r²SCAN-D4/SMD//B3LYP-D4 run on Y-O bond breaking by HCl(aq) in Y₂O₃ modeled as an YCl₂(H₂O)-OY(OH)₂(H₂O) cluster, 3 additional explicit water molecules, 1 M preassociated etchant, incoming ligand binds to the metal first (remark: this method missed its lab check; includes the metal's uptake of water; the metal may hold too few waters; forms with a further bridge, which can be much lower, were left out) finished: ΔG(separated reactants → reactant complex) at 25 °C = -137.4 kJ/mol, Gibbs free energy of the first transition state (Y-Cl bond formation) relative to the separated reactants at 25 °C = -115.9 kJ/mol, G_rel of the 1st intermediate (intact bond, new metal-bound group other than H2O, T = 25 °C, referenced to separated reactants) = -141.3 kJ/mol, G_rel of the 2nd TS (2 H transfers, T = 25 °C, zero at isolated reactants) = -93.6 kJ/mol, ΔG(IM2) relative to isolated reactants (bond unbroken, new metal-bound group other than H₂O, T = 25 °C) = -87.1 kJ/mol, Gibbs energy ΔG of the Y–O bond-breaking transition state TS3 at 25 °C referenced to infinitely separated reactants = -78.8 kJ/mol
ωB97M-V/SMD//B3LYP-D4 run on aqueous Zr-O scission with the HF/H₃O⁺ pair as the etchant (ZrF₃-OZr(OH)₃ cluster for ZrO₂), 3 additional explicit water molecules, 1 M preassociated etchant, incoming ligand binds to the metal first (remark: this method missed its lab check; includes the metal's uptake of water; the metal may hold too few waters; forms with a further bridge, which can be much lower, were left out) finished: ΔG(separated reactants → reactant complex) at 25 °C = -144.1 kJ/mol, Gibbs free energy of the first transition state (Zr-F bond formation) relative to the separated reactants at 25 °C = -104.4 kJ/mol, G_rel of the 1st intermediate (intact bond, new metal-bound group other than H2O, T = 25 °C, referenced to separated reactants) = -180.7 kJ/mol, G_rel of the 2nd TS (2 H transfers, T = 25 °C, zero at isolated reactants) = -131.6 kJ/mol, ΔG(IM2) relative to isolated reactants (bond unbroken, new metal-bound group other than H₂O, T = 25 °C) = -142.1 kJ/mol, Gibbs energy ΔG of the Zr–O bond-breaking transition state TS3 at 25 °C referenced to infinitely separated reactants = -120.9 kJ/mol
r²SCAN-D4/SMD//B3LYP-D4 run on the aqueous cleavage of the Ge-Si bond of GeH(OH)2-SiH3 (a cluster model of SiGe) by HF2⁻, 3 further explicit waters, etchant at 1 mol/L, direct path with no adduct (remark: this method missed its lab check) finished: ΔG(separated reactants → reactant complex) at 25 °C = 9.8 kJ/mol, Gibbs energy of the first transition state relative to the separated reactants (Ge-F forms, Ge-Si breaks and 2 H transfers, 25 °C) = 134.1 kJ/mol, ΔG(INT) relative to isolated reactants (bond cleaved, new group on central atom, T = 25 °C) = 119.5 kJ/mol, G_rel of the 2nd TS (3 H transfers, T = 25 °C, zero at isolated reactants) = 111.9 kJ/mol, G(product complex) − G(separated reactants) at 25 °C = -31.5 kJ/mol
ωB97M-V/SMD//B3LYP-D4 run on water attack facilitated by HF(aq) on the SiN_x model cluster Si(NH₂)₃-NH₂ with rupture of the Si–N bond, explicit solvation by 3 further H2O, 1 mol dm⁻³ etchant, by an associative mechanism (remark: this method missed its lab check) finished: ΔG(separated reactants → reactant complex) at 25 °C = 0.8 kJ/mol, Gibbs free energy of the first transition state (Si-O bond formation) relative to the separated reactants at 25 °C = 19.4 kJ/mol, Gibbs free energy of the first intermediate (adduct) relative to the separated reactants at 25 °C = -8.6 kJ/mol, ΔG(separated reactants → adduct Int2) at 25 °C = -5.6 kJ/mol, G_rel of the 2nd TS (2 H transfers, T = 25 °C, zero at isolated reactants) = 8.6 kJ/mol, ΔG(INT3, adduct) vs. separated reactants at 25 °C = -6.9 kJ/mol
ωB97M-V/C-PCM//B3LYP-D4 run on attack of NH₃(aq) that breaks the Si–N bond of Si(NH₂)₃-N(SiH₃)₂ (a cluster representing silicon nitride), explicit solvation by 3 further H2O, 1 mol dm⁻³ etchant, by an associative mechanism (remark: this method missed its lab check) finished: ΔG(separated reactants → reactant complex) at 25 °C = 30.3 kJ/mol, Gibbs energy of activation for TS1 measured from the separated reactants (Si-O formation and H transfer, 25 °C) = 101.7 kJ/mol, Gibbs free energy of the first intermediate (adduct) relative to the separated reactants at 25 °C = 15.2 kJ/mol, ΔG(separated reactants → adduct Int2) at 25 °C = 77.4 kJ/mol, relative Gibbs energy of TS3 (Si-N scission and H transfer, 25 °C, separated reactants = 0) = 131.3 kJ/mol, G(product complex) − G(separated reactants) at 25 °C = 40.5 kJ/mol
ωB97M-V/C-PCM//B3LYP-D4 run on Si-O bond breaking by H₃PO₄(aq) in SiO₂ modeled as a SiF₃-OSi(OH)₃ cluster, explicit solvation by 3 further H2O, 1 mol dm⁻³ etchant, by an associative mechanism (remark: this method missed its lab check) finished: ΔG(separated reactants → reactant complex) at 25 °C = 11.5 kJ/mol, Gibbs energy of activation for TS1 measured from the separated reactants (Si-O formation and H transfer, 25 °C) = 14.3 kJ/mol, Gibbs free energy of the first intermediate (adduct) relative to the separated reactants at 25 °C = 13.9 kJ/mol, ΔG of TS2 vs. separated reactants (Si–O formation, 25 °C) = 34.1 kJ/mol, ΔG(separated reactants → adduct Int2) at 25 °C = 16.9 kJ/mol, ΔG(INT3, adduct) vs. separated reactants at 25 °C = 19.3 kJ/mol
ωB97M-V/C-PCM//B3LYP-D4 run on attack of H₂SO₄(aq) that breaks the Si–N bond of Si(NH₂)₃-N(SiH₃)₂ (a cluster representing silicon nitride), associative mechanism, 3 additional explicit waters, preformed etchant complex at 1 mol/L (remark: this method missed its lab check) finished: ΔG(separated reactants → reactant complex) at 25 °C = -26.9 kJ/mol, Gibbs free energy of the first transition state (Si-O bond formation) relative to the separated reactants at 25 °C = -8.9 kJ/mol, Gibbs free energy of the first intermediate (adduct) relative to the separated reactants at 25 °C = -34.1 kJ/mol, ΔG(separated reactants → adduct Int2) at 25 °C = -98.7 kJ/mol, free energy of the H-transfer transition state TS3 relative to the isolated reactants at 25 °C = -85.8 kJ/mol, ΔG(INT3, adduct) vs. separated reactants at 25 °C = -82.5 kJ/mol
r²SCAN-D4/SMD//B3LYP-D4 run on the aqueous cleavage of the Ti-O bond of TiF3-OTi(OH)3 (a cluster model of TiO2) by OH⁻, 3 further explicit waters, etchant at 1 mol/L, hydrolysis (remark: this method missed its lab check; includes the metal's uptake of water; the metal may hold too few waters; forms with a further bridge, which can be much lower, were left out) finished: ΔG(separated reactants → reactant complex) at 25 °C = -86.5 kJ/mol, Gibbs free energy of activation for Ti–O bond cleavage at 25 °C relative to the separated reactants = -43.1 kJ/mol, G(product complex) − G(separated reactants) at 25 °C = -70.4 kJ/mol
LC-ωPBE-D3(BJ)/SMD//B3LYP-D4 run on aqueous cleavage of the Si-O bond of Si(CH3)3-OSiH3 (a cluster model of a low-k organosilicate) by HO2⁻ (keeping its O-O bond), explicit solvation by 3 further H2O, 1 mol dm⁻³ etchant, by an associative mechanism (remark: this method missed its lab check) finished: ΔG(separated reactants → reactant complex) at 25 °C = 20.8 kJ/mol, Gibbs free energy of the first transition state (Si-O bond formation) relative to the separated reactants at 25 °C = 62.4 kJ/mol, ΔG(INT) vs. separated reactants (adduct, 25 °C) = 57.8 kJ/mol, Gibbs free energy of TS2 (Si–O bond cleavage) relative to the separated reactants at 25 °C = 68.1 kJ/mol, G(product complex) − G(separated reactants) at 25 °C = 19.8 kJ/mol
ωB97M-V/C-PCM//B3LYP-D4 run on aqueous Si-Si cleavage reaction between HF and the Si(SiH₃)F₂-SiH₃ cluster model of silicon, explicit solvation by 3 further H2O, 1 mol dm⁻³ etchant, by an associative mechanism (remark: this method missed its lab check) finished: ΔG(separated reactants → reactant complex) at 25 °C = 23.9 kJ/mol, Gibbs energy of activation for TS1 measured from the separated reactants (Si-F formation and H transfer, 25 °C) = 29.8 kJ/mol, ΔG(INT) vs. separated reactants (adduct, 25 °C) = 30.3 kJ/mol, G(TS2) − G(separated reactants) for Si–Si breaking with 2 H transfers at 25 °C = 81.4 kJ/mol, G(product complex) − G(separated reactants) at 25 °C = -85.1 kJ/mol
r²SCAN-D4/SMD//B3LYP-D4 run on the aqueous oxidation of the Ge-H bond of Ge(GeH3)2F-H (a cluster model of germanium) by H2O2, 3 further explicit waters, etchant at 1 mol/L, multistep oxidation (remark: this method missed its lab check) finished: ΔG(separated reactants → reactant complex) at 25 °C = 22.4 kJ/mol, ΔG(INT) vs. separated reactants (adduct, 25 °C) = 54.1 kJ/mol, Gibbs energy at 25 °C of the 2nd TS (forming bond H–O, breaking bonds Ge–H and O–O) minus that of the separated reactants = 103.5 kJ/mol, G(product complex) − G(separated reactants) at 25 °C = -362.4 kJ/mol
ωB97M-V/C-PCM//B3LYP-D4 run on the aqueous cleavage of the Si-N bond of SiF3-NH2 (a cluster model of silicon nitride) by OH⁻, 3 further explicit waters, etchant at 1 mol/L, associative path (remark: this method missed its lab check) finished: ΔG(separated reactants → reactant complex) at 25 °C = 32.0 kJ/mol, Gibbs free energy of the first transition state (Si-O bond formation) relative to the separated reactants at 25 °C = 35.8 kJ/mol, Gibbs free energy of the first intermediate (adduct) relative to the separated reactants at 25 °C = 8.7 kJ/mol, ΔG(separated reactants → adduct Int2) at 25 °C = -69.5 kJ/mol, free energy of the H-transfer transition state TS3 relative to the isolated reactants at 25 °C = -31.5 kJ/mol, ΔG(INT3, adduct) vs. separated reactants at 25 °C = -49.1 kJ/mol
PBE0-D3(BJ)/SMD//B3LYP-D4 run on aqueous Ge–H oxidation of Ge, modeled by the cluster GeH(GeH₃)₂-H, with HO₂⁻ as the oxidizing agent, concerted oxidation with 3 additional explicit waters, etchant concentration 1 mol L⁻¹ (remark: this method missed its lab check) finished: ΔG(separated reactants → reactant complex) at 25 °C = 19.5 kJ/mol, relative free energy of the TS (Ge-H and O-O cleavage with Ge-O and H-O formation, separated reactants = 0, 25 °C) = 108.7 kJ/mol, G(product complex) − G(separated reactants) at 25 °C = -333.9 kJ/mol
ωB97M-V/SMD//B3LYP-D4 run on aqueous cleavage of the Sn-O bond of Sn(CH3)(OH)2-OSn(OH)2CH3 (a cluster model of a tin-oxo resist) by OH⁻, hydrolysis reaction, 3 additional explicit waters, etchant concentration 1 mol/L (remark: this method missed its lab check; includes the metal's uptake of water; the metal may hold too few waters; forms with a further bridge, which can be much lower, were left out) finished: ΔG(separated reactants → reactant complex) at 25 °C = -59.8 kJ/mol, G(product complex) − G(separated reactants) at 25 °C = -33.1 kJ/mol
PBE0-D3(BJ)/SMD//B3LYP-D4 run on aqueous Hf(OH)₃-OHf(OH)₃ + OH⁻ reaction (Hf–O cleavage, HfO₂ cluster model), 1 further explicit water, etchant at 1 mol/L, hydrolysis (remark: this method missed its lab check; includes the metal's uptake of water; the metal may hold too few waters; with so few waters the separated reactants lie too high, so the etchant seems too reactive; forms with a further bridge, which can be much lower, were left out) finished: ΔG(separated reactants → reactant complex) at 25 °C = -87.9 kJ/mol, Gibbs free energy of activation for Hf–O bond cleavage at 25 °C relative to the separated reactants = -39.5 kJ/mol, G(product complex) − G(separated reactants) at 25 °C = -44.0 kJ/mol
ωB97M-V/C-PCM//B3LYP-D4 run on aqueous cleavage of the Si-F bond of Si(OH)3-F by HO2⁻ (keeping its O-O bond), explicit solvation by 3 further H2O, 1 mol dm⁻³ etchant, by an associative mechanism (remark: this method missed its lab check) finished: ΔG(separated reactants → reactant complex) at 25 °C = -28.4 kJ/mol, Gibbs free energy of the first transition state (Si-O bond formation) relative to the separated reactants at 25 °C = 0.5 kJ/mol, ΔG(INT) vs. separated reactants (adduct, 25 °C) = -27.2 kJ/mol, Gibbs free energy of TS2 (Si–F bond cleavage) relative to the separated reactants at 25 °C = 0.0 kJ/mol, G(product complex) − G(separated reactants) at 25 °C = -27.2 kJ/mol
ωB97M-V/SMD//B3LYP-D4 run on hydrolysis of the Si–Cl bond of SiCl(OH)₂-Cl in water, model with 3 extra explicit waters, reacting associatively in pure water (remark: this method missed its lab check) finished: ΔG(separated reactants → reactant complex) at 25 °C = 5.7 kJ/mol, Gibbs free energy of the first transition state (Si-O bond formation) relative to the separated reactants at 25 °C = 33.8 kJ/mol, ΔG(INT) vs. separated reactants (adduct, 25 °C) = 18.4 kJ/mol, G(product complex) − G(separated reactants) at 25 °C = -25.4 kJ/mol
PBE0-D3(BJ)/SMD//B3LYP-D4 run on aqueous cleavage of the Si-O bond of Si(C2H5)(OH)2-OSiH3 (a cluster model of a low-k film or a silane's monolayer) by water, model with 3 extra explicit waters, reacting associatively in pure water (remark: this method missed its lab check) finished: ΔG(separated reactants → reactant complex) at 25 °C = 10.0 kJ/mol, ΔG(INT) vs. separated reactants (adduct, 25 °C) = 105.1 kJ/mol, G(product complex) − G(separated reactants) at 25 °C = 23.5 kJ/mol
ωB97M-V/C-PCM//B3LYP-D4 run on aqueous cleavage of the Si-Si bond of SiH3-SiH3 (a cluster model of silicon) by F⁻, explicit solvation by 3 further H2O, 1 mol dm⁻³ etchant, by an associative mechanism (remark: this method missed its lab check) finished: ΔG(separated reactants → reactant complex) at 25 °C = 34.7 kJ/mol, Gibbs free energy of the first transition state (Si-F bond formation) relative to the separated reactants at 25 °C = 53.9 kJ/mol, Gibbs free energy of the first intermediate (adduct) relative to the separated reactants at 25 °C = 52.0 kJ/mol, free energy of intermediate 2, with the bond cleaved and a new group on the centre, relative to the isolated reactants at 25 °C = 81.3 kJ/mol, INT3 free energy at 25 °C referenced to infinitely separated reactants (after bond scission, with a new group on the reaction center) = 66.8 kJ/mol, free energy of the H-transfer transition state TS4 relative to the isolated reactants at 25 °C = 76.6 kJ/mol
ωB97M-V/C-PCM//B3LYP-D4 run on HF-mediated In–O bond scission in [In(OH)₃–OSi(OH)₃]⁻ (In silicate cluster model) in water, 1 M etchant, 3 more waters treated explicitly, bond from the metal to the incoming group forms first (remark: this method missed its lab check; includes the metal's uptake of water; the metal may hold too few waters; forms with a further bridge, which can be much lower, were left out) finished: ΔG(separated reactants → reactant complex) at 25 °C = -33.4 kJ/mol, Gibbs free energy of the first transition state (In-F bond formation) relative to the separated reactants at 25 °C = -3.8 kJ/mol, G_rel of the 1st intermediate (intact bond, new metal-bound group other than H2O, T = 25 °C, referenced to separated reactants) = -50.5 kJ/mol, G_rel of the 2nd TS (2 H transfers, T = 25 °C, zero at isolated reactants) = -16.1 kJ/mol, ΔG(IM2) relative to isolated reactants (bond unbroken, new metal-bound group other than H₂O, T = 25 °C) = -35.9 kJ/mol, Gibbs energy ΔG of the In–O bond-breaking transition state TS3 at 25 °C referenced to infinitely separated reactants = -15.4 kJ/mol
PBE0-D3(BJ)/SMD//B3LYP-D4 run on the aqueous cleavage of the Si-O bond of Si(CH=CH2)(OH)2-OSiH3 (a cluster model of a low-k film or a silane's monolayer) by acid hydrolysis with H3O⁺, 3 further explicit waters, etchant at 1 mol/L, associative path (remark: this method missed its lab check; probably too high, as the hydronium must stay beside the bond) finished: ΔG(separated reactants → reactant complex) at 25 °C = 27.1 kJ/mol, Gibbs free energy of the first transition state (Si-O bond formation and 2 H transfers) relative to the separated reactants at 25 °C = 86.8 kJ/mol, ΔG(INT) vs. separated reactants (adduct, 25 °C) = 84.7 kJ/mol, G(product complex) − G(separated reactants) at 25 °C = 40.9 kJ/mol
LC-ωPBE-D3(BJ)/SMD//B3LYP-D4 run on aqueous cleavage of the Si-F bond of Si(OSiH3)2(OH)-F (a cluster model of fluorinated SiO2) by water, model with 3 extra explicit waters, reacting associatively in pure water (remark: this method missed its lab check) finished: ΔG(separated reactants → reactant complex) at 25 °C = 12.4 kJ/mol, Gibbs free energy of the first transition state (Si-O bond formation) relative to the separated reactants at 25 °C = 44.9 kJ/mol, Gibbs free energy of the first intermediate (adduct) relative to the separated reactants at 25 °C = 32.0 kJ/mol, G_rel of the 2nd TS (3 H transfers, T = 25 °C, zero at isolated reactants) = 54.9 kJ/mol, ΔG(separated reactants → adduct Int2) at 25 °C = 52.1 kJ/mol, ΔG(separated reactants → TS3, 25 °C) for Si–F cleavage coupled with 2 H transfers = 62.4 kJ/mol
LC-ωPBE-D3(BJ)/SMD//B3LYP-D4 run on Si-O bond breaking by NH₃(aq) in SiO₂ modeled as a Si(OSiH₃)F₂-OSiH₃ cluster, explicit solvation by 3 further H2O, 1 mol dm⁻³ etchant, by an associative mechanism (remark: this method missed its lab check) finished: ΔG(separated reactants → reactant complex) at 25 °C = 34.2 kJ/mol, Gibbs free energy of the first transition state (Si-N bond formation) relative to the separated reactants at 25 °C = 49.4 kJ/mol, Gibbs free energy of the first intermediate (adduct) relative to the separated reactants at 25 °C = 14.0 kJ/mol, ΔG of TS2 vs. separated reactants (Si–O formation, 25 °C) = 38.9 kJ/mol, ΔG(separated reactants → adduct Int2) at 25 °C = 19.4 kJ/mol, ΔG(TS3, 3 H transfers) vs. separated reactants at 25 °C = 43.3 kJ/mol
r²SCAN-D4/SMD//B3LYP-D4 run on the aqueous cleavage of the Si-O bond of Si(OH)3-OSiH3 (a cluster model of SiO2) by F⁻ with NH4⁺, 3 further explicit waters, etchant at 1 mol/L, its parts already together, associative path (remark: this method missed its lab check) finished: ΔG(separated reactants → reactant complex) at 25 °C = 1.1 kJ/mol, Gibbs free energy of the first transition state (Si-F bond formation) relative to the separated reactants at 25 °C = 34.5 kJ/mol, ΔG(INT) vs. separated reactants (adduct, 25 °C) = 16.9 kJ/mol, Gibbs free energy of TS2 (Si–O bond cleavage) relative to the separated reactants at 25 °C = 53.0 kJ/mol, G(product complex) − G(separated reactants) at 25 °C = 14.1 kJ/mol